Computed values

Compound  Space group  System  Theory  Remark  in-plane migration barrier, (001) plane [eV]  Upper bound on the migration barrier for three-dimensional diffusion [eV]  Highest saddle-point energy for solute jumps, relative to the most stable solute–vacancy pair [eV]
niobium trialuminide (NbAl3)  I4/mmm  rhodium diffusion by exchange with a vacancy, Al-site substitutional–vacancy pair, vacancy also on the Al site  PBEsol on r²SCAN geometries  not checked against measurements; activation energies built on it missed their lab check  1.73  1.90  1.73